First-principles data

We ran HSE on a (10-10) film of BaCa3Pd (≈14-Å-thick layer with the outermost Ba substituted by Eu, indices in the ordered crystal's lattice basis) and found that its calculated bandgap is 0.00 eV.

We ran HISS on the (110) surface of ZrPdIn2 (P4/mmm) (4.5 Å film) and found that its calculated bandgap is 0.00 eV.

We ran GGA-PBEsol on the (110) facet of TaPt (Cmcm, #63) (5.4 Å slab) and found that its calculated bandgap is 0.00 eV. In experiments on bulk TaPt (phase not stated), the band gap is 0 eV (a metal, no gap).

When a (100) film of YPdBC (≈9-Å-thick layer with the outermost Pd substituted by Cu, indices in the ordered crystal's lattice basis) is calculated with HSE, the calculated bandgap is 0.00 eV.

When Mg2Pd5PtB (I4mm) is calculated with HSE, the calculated bandgap is 0.00 eV.

We ran LDA on Ti5Si (Cmmm, #65) and found that its calculated bandgap is 0.00 eV.

When the (110) facet of Sc2RuIr (Fm-3m, #225) (9.0 Å slab) is calculated with HSE, the calculated bandgap is 0.00 eV.

When the (100) facet of Y3Ni2Si2 (Immm, #71) (10.0 Å slab) is calculated with GGA-PBEsol, the calculated bandgap is 0.00 eV.

When the (110) facet of Sc2CuSe (Cmcm, #63) (10.8 Å slab) is calculated with HSE, the calculated bandgap is 0.00 eV.

We ran HSE on the (110) facet of In5PAs4 (I4/mmm, #139) (11.2 Å slab) and found that its calculated bandgap is 0.00 eV.

When a (100) film of ScZrIn (t ≈ 8 Å, outermost In atoms replaced with Tl) is calculated with HSE, the calculated bandgap is 0.00 eV.

When the (110) surface of ZrCuGaSe3 (Cmcm) (10.8 Å film) is calculated with HSE, the calculated bandgap is 1.43 eV.

When Fe3Al (triiron aluminide) (I4/mmm, #139) is calculated with HISS, the calculated bandgap is 0.00 eV. Measurements on Fe3Al (Fm-3m) find a band gap of 0 eV (metallic, no gap).

We ran BEEF-vdW on Zr4ZnIn (C2/m, #12) and found that its calculated bandgap is 0.00 eV.

When Ti12FeCo3 (C2/m) is calculated with GGA-PBEsol, the calculated bandgap is 0.00 eV.

When a sheet of Ni5AsTe2 (I4/mmm) (1 layer) is calculated with PBEsol+DMFT, the calculated bandgap is 0.00 eV.

We ran HSE on the (110) facet of TiNbV (P4/nmm, #129) (4.5 Å slab) and found that its calculated bandgap is 0.00 eV.

We ran HSEsol on Fe2PtNi (I-4m2, #119) and found that its calculated bandgap is 0.00 eV.

We ran HSEsol on Hf6MoAl (I4/mmm) and found that its calculated bandgap is 0.00 eV.

We ran BEEF-vdW on AuCu6Ga (Amm2, #38) and found that its calculated bandgap is 0.00 eV.

We ran sX-LDA on a (100) film of Ba2OHI (about 12 Å thick (on the ordered crystal's own axes)) and found that its calculated bandgap is 3.61 eV.

We ran HSE on Zn8N4HF3 (C222, #21) and found that its calculated bandgap is 2.54 eV.

We ran r2SCANh on Ba4Zn2As2BiSb (Pm, #6) and found that its calculated bandgap is 1.07 eV.

When the (110) surface of Ag2In3 (C2/m) (9.0 Å film) is calculated with r²SCAN, the calculated bandgap is 0.00 eV.